Simulation summary

InLiN (space group P-3m1) was studied in r2SCAN, where its Wulff-averaged surface energy equals 0.73 J/m², its Wulff area ratio A$_{hkl}$/A$_{total}$ for the dominant form equals 64 %, its flatness of the Wulff construction equals 1.38, its elongation of the Wulff shape equals 1, its sphericity Ψ of the equilibrium particle shape equals 0.83 and its energy of formation of a 5 nm nanocrystal equals -0.267 eV per atom.

Zr$_{6}$RbO$_{12}$ (space group R-3) was studied in r2SCAN, where its Wulff-averaged surface energy equals 0.89 J/m², its Wulff area ratio A$_{hkl}$/A$_{total}$ for the dominant form equals 29 %, its flatness of the Wulff construction equals 1, its elongation of the Wulff shape equals 1.02, its sphericity Ψ of the equilibrium particle shape equals 0.94 and its energy of formation of a 5 nm nanocrystal equals -3.295 eV per atom.

Within r2SCAN, Co$_{4}$La$_{3}$Si$_{3}$BI (space group Imm2) is found to have a Wulff-averaged surface energy of 0.60 J/m², a Wulff area ratio A$_{hkl}$/A$_{total}$ for the dominant form of 66 %, a flatness of the Wulff construction of 4.04, an elongation of the Wulff shape of 1.01, a sphericity Ψ of the equilibrium particle shape of 0.68 and an energy of formation of a 5 nm nanocrystal of -0.570 eV per atom.

FeB-type HfSi (space group Pnma) was studied in r2SCAN, where its Wulff-averaged surface energy equals 1.81 J/m², its Wulff area ratio A$_{hkl}$/A$_{total}$ for the dominant form equals 38 %, its flatness of the Wulff construction equals 1.04, its elongation of the Wulff shape equals 1.18, its sphericity Ψ of the equilibrium particle shape equals 0.92 and its energy of formation of a 5 nm nanocrystal equals -0.608 eV per atom.

Within r2SCAN, AlCu$_{5}$PtRbAs$_{2}$ (space group P3m1) is found to have a Wulff-averaged surface energy of 0.67 J/m², a Wulff area ratio A$_{hkl}$/A$_{total}$ for the dominant form of 45 %, a flatness of the Wulff construction of 1.85, an elongation of the Wulff shape of 1, a sphericity Ψ of the equilibrium particle shape of 0.86 and an energy of formation of a 5 nm nanocrystal of -0.210 eV per atom.

Li$_{2}$B$_{3}$C$_{3}$ (space group P6$_{3}$/mcm) (face: (0 0 1)) was studied in PBEsol, where its Wulff-averaged surface energy equals 1.45 J/m², its Wulff area ratio A$_{hkl}$/A$_{total}$ for the dominant form equals 45 %, its flatness of the Wulff construction equals 2.46, its elongation of the Wulff shape equals 1, its sphericity Ψ of the equilibrium particle shape equals 0.82 and its energy of formation of a 5 nm nanocrystal equals -0.061 eV per atom.

Within r2SCAN+rVV10, Mg$_{4}$CsP$_{3}$ (space group P4/mmm) is found to have a Wulff-averaged surface energy of 0.56 J/m², a Wulff area ratio A$_{hkl}$/A$_{total}$ for the dominant form of 57 %, a flatness of the Wulff construction of 2.07, an elongation of the Wulff shape of 1, a sphericity Ψ of the equilibrium particle shape of 0.84 and an energy of formation of a 5 nm nanocrystal of -0.689 eV per atom.

Within r2SCAN, MgBa$_{3}$Si$_{2}$O$_{8}$ (space group P-3m1) is found to have a Wulff-averaged surface energy of 0.90 J/m², a Wulff area ratio A$_{hkl}$/A$_{total}$ for the dominant form of 43 %, a flatness of the Wulff construction of 1, an elongation of the Wulff shape of 1.1, a sphericity Ψ of the equilibrium particle shape of 0.93 and an energy of formation of a 5 nm nanocrystal of -3.116 eV per atom.

Within r2SCAN, ZrY$_{2}$SrN$_{4}$ (space group Cmmm) is found to have a Wulff-averaged surface energy of 0.93 J/m², a Wulff area ratio A$_{hkl}$/A$_{total}$ for the dominant form of 67 %, a flatness of the Wulff construction of 1.02, an elongation of the Wulff shape of 1, a sphericity Ψ of the equilibrium particle shape of 0.81 and an energy of formation of a 5 nm nanocrystal of -1.618 eV per atom.

LuCsO$_{2}$ (space group R-3m) was studied in r2SCAN, where its Wulff-averaged surface energy equals 0.36 J/m², its Wulff area ratio A$_{hkl}$/A$_{total}$ for the dominant form equals 52 %, its flatness of the Wulff construction equals 1.36, its elongation of the Wulff shape equals 1, its sphericity Ψ of the equilibrium particle shape equals 0.87 and its energy of formation of a 5 nm nanocrystal equals -2.803 eV per atom.

Within r2SCAN, D019 GaFe$_{3}$ (space group P6$_{3}$/mmc) is found to have a Wulff-averaged surface energy of 1.91 J/m², a Wulff area ratio A$_{hkl}$/A$_{total}$ for the dominant form of 36 %, a flatness of the Wulff construction of 1, an elongation of the Wulff shape of 1.11, a sphericity Ψ of the equilibrium particle shape of 0.95 and an energy of formation of a 5 nm nanocrystal of 0.095 eV per atom.

NaCu4Rh8O16 (space group P-6m2) was studied in r2SCAN, where its Wulff-averaged surface energy equals 0.49 J/m², its Wulff area ratio A$_{hkl}$/A$_{total}$ for the dominant form equals 71 %, its flatness of the Wulff construction equals 4.88, its elongation of the Wulff shape equals 1 and its energy of formation of a 5 nm nanocrystal equals -0.800 eV per atom.